{"formula": "Pt5Rh", "sg": "P-62m", "xc": "SCAN+rVV10", "volume [Å³ per atom]": 14.6}
{"formula": "HgBeZn2S2Se2", "sg": "P2", "xc": "GW (G0W0@HSE06)", "theoretical bandgap [eV]": 2.44}
{"formula": "Al2GaAs3", "sg": "R3", "xc": "PET-OMAD-S (machine-learned potential)", "Voigt–Reuss–Hill shear modulus [GPa]": 35.31, "Hill-averaged Young's modulus [GPa]": 90.48, "elastic stiffness coefficient c11 [GPa]": 120.3, "elastic stiffness coefficient c12 [GPa]": 51.75, "elastic stiffness coefficient c13 [GPa]": 33.48, "elastic stiffness coefficient c33 [GPa]": 142.0}
{"formula": "Sc3CoIn2", "sg": "P4/mmm", "case": "+2.4% biaxial strain in the (110) plane", "xc": "PBEsol+DMFT", "maximum dynamically screened moment of a d shell in the paramagnetic state [Bohr magnetons]": 0.512, "maximum short-time (τ = 0) d-shell moment [Bohr magnetons]": 1.499, "quasiparticle mass renormalization": 1.336}